crystal  space group  functional  result
orthorhombic HgSe2Sr  Pnma  r²SCAN+rVV10  density 6.50 g cm⁻³; energy above the lowest-energy combination of other phases 45 meV per atom; E_coh 3.30 eV/atom
ScMgAlC2  P3m1  r2SCAN  atomic volume 12.8 Å³ per atom